Task: estimate the PBEsol Born charges result for the cell's unreacted Si-H bonds (9, held in place) around the step H* + H* → H2(g) (at two bonded surface atoms (Ge-H and Ge-H)) on H-covered Si(110) (1.3 nm² cell) (remark: not checked against measurements; rough, from few k-points).
Answer: total infrared stretching intensity before the reaction step, polarised perpendicular to the surface 69 km/mol